Simulation summary

A neutral Se atom on Ge's site in H-covered Ge(001)-2×1 (1.28 nm² cell) was studied in r²SCAN+rVV10 (remark: this method missed its lab check), where its segregation energy from the ninth to the second atomic layer, negative if favourable equals -0.33 eV, its E(layer 3, between dimer rows) − E(layer 9) equals -0.10 eV, its E_seg, 9th → 4th layer, between dimer rows (negative if favorable) equals -0.08 eV, its segregation energy from the ninth to the fourth atomic layer (under a dimer row), negative if favourable equals 0.12 eV, its E(layer 6) − E(layer 9) equals 0.01 eV and its E_seg from the 9th to the 1st (top) atomic layer with that site's H going to the gas as ½ H2, negative if favorable equals -1.29 eV.